formula & space group & system & theory & volume [Å³ per atom] \\
\hline
Cu5 Pt1 & C2/m & under uniaxial strain of +1% in the [001] direction & WC & 12 \\
Ga1 Lu2 Pt8 Sb1 & R3m & P = 5 GPa & SevenNet-0 (machine-learned potential) & 18 \\
barium metagermanate & Amm2 & - & MACE-MPA-0 (machine-learned potential) & 15 \\
Br2 Cd3 Cl2 F2 & Fmmm & - & CHGNet 0.3.0 (machine-learned potential) & 30 \\
CuAu-I ordered InGaAs2 & - & -0.8% biaxial strain parallel to (001) & DFT-PBEsol & 25 \\
Ba3 Sb1 & Fm-3m & - & SCAN & 42 \\
Cl2 K1 Na1 & P4/mmm & - & DFT-PBE & 28 \\
InGa2N3 & P3m1 & - & PET-MAD-S 1.6+D3(BJ) (machine-learned potential) & 13 \\
CuIn4AuSn4 & C2 & - & DFT-PBE & 25 \\
Nb1 O4 Ta1 & Cmmm & P = 2 GPa & RPBE & 12 \\
Mo1 N2 Zr1 & R-3m & - & DFT-PBE & 11 \\
Cl1 Gd1 Mo1 O4 & C2/m & - & PBE+U & 18 \\
Hg1 Te2 Zn1 & R3m & - & DFT (LDA) & 30 \\
Be1 Hg1 S4 Zn2 & P3m1 & - & DFT-PBE & 20 \\
Ag1 Au1 Pb3 & C2 & - & PET-MAD-S 1.6 (machine-learned potential) & 27 \\
Fe1 Ni1 Pt2 & Pmmm & under uniaxial strain of +2.4% in the [001] direction & EAM (force field) & 13 \\